α-Al2O3 in R-3c, Mg on Al's site, charge +1, spin 1, about C1 symmetry, nucleus: O with 4 Al at 1.88 to 2.04 Å, 7.21 Å from the atom with the most spin by r²SCAN on HSE06 geometries → electric quadrupole interaction constant eQV_zz/h of O-17 -1.45 MHz, Voronoi spin population of the atom 0.193 electrons
monoclinic HfO<sub>2</sub> in P2<sub>1</sub>/c, Ti<sub>Hf</sub>-Sc<sub>Hf</sub> associate, charge 0, spin 1/2, about C1 symmetry, nucleus: O with 2 Hf at 2.04 to 2.05 Å and 1 Sc at 2.12 Å, 2.7 Å from the atom with the most spin by r²SCAN on HSE06 geometries (remark: a lower, rearranged state exists) → electric quadrupole interaction constant eQV_zz/h of O-17 1.32 MHz, Voronoi spin population of the atom 0.080 electrons